Computed values

With r2SCAN+U, we obtain for FePO4 (iron(III) phosphate) in Pna2_1 an electron mass (along b) of 26 m_e and an electron mass (along a) of 31 m_e. Calculations on Ag2HfS3 in Cmce with r²SCAN yield an electron mass (along a) of 0.59 m_e, an electron mass (along b) of 0.86 m_e and an electron mass (along c) of 2.0 m_e.